Simulation summary

1. Al4As3P in P-43m: PET-OMAD-S+D3(BJ) (machine-learned potential) bulk modulus B 77 GPa